Computed values

According to r2SCAN+rVV10, the hydrogen interstitial (H_i) in the vicinity of the monolayer MoS2/a-HfO2 interface (distance to interface 2 = 0.5 Å, in a-HfO2, CN(O) = 1 at q = +1, CN(S) = 1 at q = -1) (remark: one site in one model; shallow levels aren't counted) has a stable net charge for a Fermi energy anywhere between the band edges of the MoS2 monolayer of 1 e.

At the r2SCAN+rVV10 level, an O dangling bond (backed by one Si) with added H near the interface of amorphous SiO2 on monolayer MoS2 (distance from interface 1 into the amorphous SiO2: 1.1 Å) (remark: one site in one model; shallow levels aren't counted; a lower structure may be missing) shows a stable net charge for a Fermi energy anywhere between the band edges of the MoS2 monolayer of 0.00 e.

At the TASK level, the hydrogen interstitial (H_i) in the vicinity of the monolayer MoS2/a-Al2O3 interface (distance to interface 2 = 5.7 Å, in a-Al2O3, CN(O) = 1 at q = +1, CN(Al) = 2 at q = -1) (remark: one site in one model; shallow levels aren't counted; its depth differs with its charge) shows a stable net charge for a Fermi energy anywhere between the band edges of the MoS2 monolayer of 1 e.